{"compound": "amorphous SiO2 with 4.1 OH per nm²", "system": "reaction [C2F3O2]* + MoO2Cl2 → Cl* + [C2F3O2]MoO2Cl at a full inhibitor layer of CF3COOH (bound by CF3COOH + OH* → C2O2F3* + H2O; 3.4 per nm²), 1.45 nm² cell, gas at 10 Pa", "method": "transition-state theory on optB88-vdW//r²SCAN+rVV10", "remark": "not checked against measurements; one patch of a glass that a learned potential made; the slab has a lower form; with estimated vibrations", "log10 of the net rate per site in s⁻¹, ignoring competing reactions (250 °C)": -12.7, "log10 of the net rate per site in s⁻¹, ignoring competing reactions (400 °C)": -10.1, "log10 of the net rate per site in s⁻¹, ignoring competing reactions (550 °C)": -8.4}